Computed values

At the r2SCAN+rVV10 level, Sr2Ni (space group P-3m1) shows a net magnetization of 0.00 Bohr magnetons per atom.